Formula & Space group & Case & Method & Remark & Result \\
\hline
Sb_4 on F-terminated TiN(111), F filling every site of the next N layer & - & lowest flat-lying form & r2SCAN+rVV10 & the flat form may be barely stable, or a saddle; an idealized termination & minimum Sb–Sb distance within the cluster 2.77 angstrom; minimum distance to surface F atoms 3.50 angstrom; total Bader charge of the cluster 0.09 e; net spin magnetization of the cluster by Hirshfeld partitioning 0.0 Bohr magnetons; cluster–substrate binding energy excluding the relaxation of the detached cluster (positive = bound) 0.53 eV \\
thermal ALD of CuAl on Al/Cu-terminated η2-CuAl(001) (axes b < c < a) from [CuI]3, then Al(CH3)3 & - & doses: 10 Pa for 2 s then 100 Pa for 10 s, with 5 s purges & a mean-field microkinetic model on rev-vdW-DF2 (worse than guessing on published processes) & this model missed its lab check; growth may be false or begin too cold, as the functionals may put it too far downhill; growth from the precursor alone may be false; saturation is unsure, as dense layers rebuild the surface; by-products leave only because the model's crowding weakens their binding; the cycles deposit an excess of the co-reactant's metal, with solid C favoured; the co-reactant alone keeps depositing its own metal & net Al deposition per ALD cycle at 400 °C 3.6 atoms/nm²; net Cu deposition per ALD cycle at 400 °C 0.090 atoms/nm² \\
zincblende gallium monoarsenide & F-43m & Cl_As defect, net spin 0 μB at charge +2 and 1 μB at charge +1 & DFT-r2SCAN & one charge is never the lowest (negative U); one charge would lose its carrier to a band; from an extrapolated curve; such barriers missed their lab check, and real ones can be far lower & classical h⁺ capture barrier (CCD curve crossing, q_initial = +1) 0.15 eV \\
amorphous InGaZnO4 of low density (5.24 g/cm³) & - & O atom (bonded to 2 In and 1 Zn; 3.72 Å from the defect) at interstitial H (charge +1; as a hydroxyl; nearest metals Zn at 2.5 Å, Zn at 2.6 Å, Ga at 3.3 Å, Zn at 3.4 Å and In at 3.4 Å) & HSE06 on r2SCAN geometries & such values missed their lab check; a learned potential made the glass; includes a lasting rearrangement of the glass; the sign means little, as η is near 1 & electric quadrupole coupling constant C_Q of the O-17 nucleus 5.66 MHz \\
ZnF2(101) & - & reaction Zn(acac)* + F* + Hacac(g) → Zn(acac)2* + HF(g) at a top Zn atom (originally bonded to 5 F), 1.32 nm² cell & HSE06-D3(BJ)//r2SCAN+rVV10 & not checked against measurements; a state may be metastable & reaction energy for uptake of the ligand -0.14 eV \\
gaseous SiEtCl3 & - & name: trichloro(ethyl)silane & G0W0@ωB97X-D3(BJ)//ωB97X-D3(BJ) & - & ionisation energy of occupied level 7, counted from the highest, degenerate levels grouped 13.8 eV; ionisation energy of occupied level 8, counted from the highest, degenerate levels grouped 14.6 eV; ionisation energy of occupied level 9, counted from the highest, degenerate levels grouped 15.5 eV; ionisation energy of occupied level 10, counted from the highest, degenerate levels grouped 16.2 eV; ionisation energy of occupied level 11, counted from the highest, degenerate levels grouped 17.6 eV \\
O vacancy near the interface of amorphous HfO2 on one-layer WSe2 & - & 6.3 Å into the amorphous HfO2 from interface 1, total charge 0, reaction: among the atoms of the O vacancy + H2, a step that breaks Hf-O, Hf-O, Hf-O and Hf-H and forms Hf-H and Hf-O & HISS & one path at one site in one model; the start differs between HSE06 and r2SCAN; not checked against measurements & energy of the initial state with respect to the neutral site plus free H2 -1.21 eV \\
wurtzite aluminium nitride & P6_3mc & nearest-neighbor Mg_Al–Ge_Al pair, charge -1, spin 1/2, about C1 symmetry, nucleus: Al with 4 N at 1.83 to 1.91 Å, 3.21 Å from the atom with the most spin & r2SCAN on HSE06 geometries & this charge is never the stable one; rough, as it's sensitive to the k-mesh; the isotropic part lacks core polarization & a_iso(²⁷Al) 13.3 MHz; ²⁷Al anisotropic hyperfine constant b (A∥ = a + 2b) 1.40 MHz \\